{"compound": "the reaction CH2N* → CH2* + N* on Mo(111)", "method": "r2SCAN+rVV10//rev-vdW-DF2", "remark": "the same calculation in rev-vdW-DF2 missed its lab check", "activation barrier relative to the adsorbed reactant [eV]": 0.76}
{"compound": "RhHCl2* → RhCl2* + H* on Al/Rh-terminated RhAl(110)", "method": "r2SCAN+rVV10//rev-vdW-DF2", "remark": "the same calculation in rev-vdW-DF2 missed its lab check", "activation barrier relative to the adsorbed reactant [eV]": 0.27}
{"compound": "Ti(NH3)I4* → Ti(NH2)I4* + H* on N/Ti-terminated TiN(100)", "method": "optB88-vdW//rev-vdW-DF2", "remark": "the same calculation in rev-vdW-DF2 missed its lab check", "activation barrier relative to the adsorbed reactant [eV]": 1.64}
{"compound": "MoOBr4_ads → MoBr4_ads + O_ads on silicon-terminated tetragonal MoSi2(112)", "method": "optB88-vdW//rev-vdW-DF2", "remark": "the same calculation in rev-vdW-DF2 missed its lab check; the surface itself rearranges; a lower path, on which other bonds change too, may exist; only an estimate, as no saddle converged", "activation barrier relative to the adsorbed reactant [eV]": 0.34}
{"compound": "reaction Ni(cyclo[CCHCHCHCH])(CH2CHCH2)* → Ni(CH2CHCH2)* + cyclo[CCHCHCHCH]* on Ni/Si-terminated NiSi(111)", "method": "optB88-vdW//rev-vdW-DF2", "remark": "the same calculation in rev-vdW-DF2 missed its lab check; the barrier may be far too high, as the path may not begin at the reactant's lowest pose; DFT didn't follow the whole path", "activation barrier relative to the adsorbed reactant [eV]": 0.49}
{"compound": "reaction N2H4* → 2 NH2* on Ru(0001) precovered with 1.3 (EtCp) per nm²", "system": "1.59 nm² cell", "method": "rev-vdW-DF2", "remark": "this method missed its lab check on clean surfaces' barriers", "activation barrier relative to the adsorbed reactant [eV]": 0.34, "reverse activation energy relative to the separately adsorbed products [eV]": 2.03}
{"compound": "surface reaction Ta(HF)NF* → TaNF* + HF* on the N termination of ε-phase TaN(10-11)", "method": "optB88-vdW//rev-vdW-DF2", "remark": "the same calculation in rev-vdW-DF2 missed its lab check; freeing the products takes more than this barrier; a reactant or product has no intact minimum", "activation barrier relative to the adsorbed reactant [eV]": 0.33}
{"compound": "elementary step CN* -> C* + N* on the Cu(111) surface", "method": "r2SCAN+rVV10//rev-vdW-DF2", "remark": "the same calculation in rev-vdW-DF2 missed its lab check; the surface itself rearranges", "activation barrier relative to the adsorbed reactant [eV]": 3.77}
{"compound": "the reaction CO* → C* + O* on Si-terminated PtSi(011) (axes b < a < c)", "method": "RPBE//rev-vdW-DF2", "remark": "the surface itself rearranges; a much lower path may exist", "activation barrier relative to the adsorbed reactant [eV]": 2.52, "apparent activation barrier, referenced to the gas-phase reactant [eV]": 2.17}
{"compound": "Al(N(CH3)2)3I* → Al(N(CH3)2)2I* + N(CH3)2* on the Al/Sc-terminated Al3Sc(111) surface", "method": "rev-vdW-DF2", "remark": "this method missed its lab check", "activation barrier relative to the adsorbed reactant [eV]": 0.63}
{"compound": "O–P bond scission of PO* to O* + P* over the Si termination of NbSi2(10-12)", "method": "r2SCAN+rVV10//rev-vdW-DF2", "remark": "the same calculation in rev-vdW-DF2 missed its lab check", "activation barrier relative to the adsorbed reactant [eV]": 0.20}
{"compound": "the reaction SiHI3* → SiI3* + H* on Si-terminated C49-TiSi2(021) (axes a < c < b)", "method": "RPBE//rev-vdW-DF2", "remark": "the reactant is unbound in this method, so this means little", "activation barrier relative to the adsorbed reactant [eV]": 0.13}